r2SCAN gives NiPd14Cu [Amm2] a N(E_F) of 1.01 per eV per atom.
r2SCAN gives Tb2Ni2Zn [Immm] a Ni-site V_zz of 5.77 ×10²¹ V/m², an EFG asymmetry parameter η at the Ni site of 0.17, a Ni quadrupolar coupling constant C_Q (absolute value) of 22.6 MHz, a highest Ni NQR frequency of 11.4 MHz, a Zn-site V_zz of 7.55 ×10²¹ V/m² and an EFG asymmetry parameter η at the Zn site of 0.61.
r2SCAN+rVV10 predicts that Bi2CrSe4Cl [C2/m] has a mean Bader atomic volume of bismuth of 23.0 Å3, a mean Bader atomic volume of chromium of 11.1 Å3, a mean Bader atomic volume of selenium of 27.8 Å3 and a mean Bader atomic volume of chlorine of 27.3 Å3.
r2SCAN gives TiNbC [R-3m] a R(450 nm) of 48 %, a R(550 nm) of 48 %, a R(633 nm) of 50 % and a R(650 nm) of 50 %.
r2SCAN+rVV10 gives AlPSe [P21/m] a shortest Al–P distance of 2.33 Å and a shortest Al–Se distance of 2.41 Å.
r2SCAN predicts that ScHfZn2 [P4/mmm] has a number of electrons in occupied 3d states per Sc atom of 2.1, a scandium 3d band centre (filled states only, Fermi level at zero) of -1.57 eV, a number of electrons in occupied 5d states per Hf atom of 3.6, a hafnium 5d band centre (filled states only, Fermi level at zero) of -1.80 eV, a number of electrons in occupied 3d states per Zn atom of 9.9 and a zinc 3d band centre (filled states only, Fermi level at zero) of -7.26 eV.
r2SCAN predicts that Sr2PtCu [Amm2] has a Cu-site V_zz of -4.51 ×10²¹ V/m², an EFG asymmetry parameter η at the Cu site of 0.93, a Cu quadrupolar coupling constant C_Q (absolute value) of 24.0 MHz and a highest Cu NQR frequency of 13.6 MHz.
r2SCAN+U predicts that Mn2TiV3(PO4)6 [P1] has a shear modulus of 54.5 GPa, a Young modulus of 145 GPa, a transverse contraction ratio of 0.33, a density of 3.31 g/cm3, a bulk modulus B of 140 GPa and a universal anisotropy index (5G_V/G_R + K_V/K_R − 6) of 0.30.